Calculated properties

At the r2SCAN+rVV10 level, the Mössbauer hyperfine parameters of 119Sn in triclinic CsSnTaS$_5$ in P$\bar{1}$ shows a Sn Mössbauer isomer shift with respect to CaSnO$_3$ or SnO$_2$ of 1.38 mm/s, a quadrupole splitting (QS) at the Sn site of -0.96 mm/s, an electric field gradient V$_{zz}$ at Sn of 11.5 ×10²¹ V/m² and a Sn-site field-gradient asymmetry parameter of 0.23.
According to DFT-r2SCAN, the Mössbauer hyperfine parameters of 119Sn in trigonal La$_2$Au$_4$SnBi in P$\bar{3}$m1 has a Sn Mössbauer isomer shift with respect to CaSnO$_3$ or SnO$_2$ of 1.93 mm/s, a quadrupole splitting (QS) at the Sn site of 0.84 mm/s, an electric field gradient V$_{zz}$ at Sn of -10.2 ×10²¹ V/m² and a Sn-site field-gradient asymmetry parameter of 0.00.